DFT results

| Crystal | Space group | Theory | Film k at 365 nm | Film n at 365 nm |
|---|---|---|---|---|
| YZr3N4 | Pm-3m | r2SCAN, with independent particles | 0.56 | 1.82 |
| Tb3ThN4 | Cmmm | r2SCAN, with independent particles | 0.82 | 2.53 |
| FeTa3S6 | P6322 | r2SCAN+rVV10, with independent particles | 1.51 | 3.21 |
| ScTe5 | Cmcm | r2SCAN+rVV10, with independent particles | 1.67 | 2.58 |
| Sc6ZnTe2 | P-62m | r2SCAN, with independent particles | 1.85 | 2.16 |
| vanadium monoarsenide | Cmcm | r2SCAN, with independent particles | 2.13 | 3.00 |
| Zr2Nb2C3N | R-3m | r2SCAN, with independent particles | 1.30 | 3.21 |
| Ni3Hg2S2 | R-3m | r2SCAN, with independent particles | 1.71 | 2.48 |
| Ba2Ni5Si4 | C2/m | r2SCAN, with independent particles | 1.82 | 2.17 |
| MnCu4In | P63mc | r2SCAN, with independent particles | 2.66 | 1.74 |
| ScPtAl | P63/mmc | r2SCAN, with independent particles | 2.29 | 2.23 |
| Li4MnSn2Se7 | Cc | r2SCAN with the gap of HSE06, with independent particles | 0.44 | 2.68 |
| ferric antimonate | Cmmm | r2SCAN+U with the gap of HSE06, with independent particles | 0.01 | 2.43 |
| HfTe | P4/nmm | r2SCAN, with independent particles | 1.81 | 2.93 |
| Ba3NiO5 | I4/mcm | r2SCAN, with independent particles | 0.26 | 1.98 |
| SrPd4Ag8 | I4/mmm | r2SCAN, with independent particles | 2.25 | 1.61 |
| SrZnSb2 | Pnma | r2SCAN+rVV10, with independent particles | 2.75 | 3.03 |
| Y2AlGe3 | Pnma | r2SCAN, with independent particles | 2.91 | 2.95 |
| ZrNb2C2 | R-3m | r2SCAN, with independent particles | 2.33 | 2.73 |
| Cd3Mn2Te5 | I-4m2 | r2SCAN with the gap of HSE06, with independent particles | 1.12 | 3.48 |
| CsV3O6(SeO3)2 | P63 | r2SCAN+U with the gap of HSE06, with independent particles | 0.00 | 2.36 |
| Sc2SbS | Pnma | r2SCAN, with independent particles | 1.84 | 2.67 |
| YAl3N4 | Cm | r2SCAN with the gap of HSE06, with independent particles | 0.00 | 2.36 |
| IrV3O9 | C2/c | r2SCAN+U with the gap of HSE06, with independent particles | 1.03 | 2.07 |